With DFT-PBEsol, we obtain for Al3AuSc2 (space group P3m1) (keeping the Sc2AuGa3 lattice) a mean distance to the nearest neighbour of 2.640 Å and a mean distance from the Al site to its first shell of neighbours of 2.815 Å.
Calculations on Cu7Pd2Sn3 (space group P3m1) with DFT (LDA) (remark: doubtful: it includes the strain energy of another functional's geometry) yield a formation energy of -0.1 eV/atom.
With hybrid DFT (HSE06), we obtain for PdNiCuSn (space group Pmmm) (+2.4% shear strain between [001] and [010]) a computed band gap of 0.0 eV.
Calculations on Mn5Rh (space group Cmmm) with MACE-MPA-0 (machine-learned potential) yield an elastic Debye temperature of 442.9 K.
Calculations on F6SnSr (space group R-3m) with DFT-PBEsol yield a mean electron effective mass of 0.57 m_e.
With hybrid DFT (HSE06), we obtain for AsCuSSi (space group R3m) a volume of 19 Å³/atom.
With r2SCAN+rVV10, we obtain for Pt5Se8Te2 (space group P3m1) a formation energy of -0.4 eV/atom.
Calculations on Cd12W (space group Im-3) with OFR2 yield a computed band gap of 0.0 eV.
With DFT (r2SCAN), we obtain for AlCsMgP2 (space group C2/m) a volume of 28 Å³/atom.
Calculations on AlCdPt2 (space group P4/mmm) with SevenNet-l3i5 (machine-learned potential) yield an elastic constant C44 of 28.40 GPa, a Poisson's ratio (Hill average) of 0.412, a longitudinal speed of sound in a polycrystal of 3.973 km/s, a transverse speed of sound in a polycrystal of 1.535 km/s and an elastic Debye temperature of 205.3 K.
With PET-OMat-S (machine-learned potential), we obtain for AlCo6Rh (space group P-6m2) a volume of 11 Å³/atom.
Calculations on Al2AsInN2 (space group P3m1) with DFT-PBEsol (remark: doubtful) yield a reflectance at 589 nm of 40.41 % and a refractive index at 589 nm of 2.277.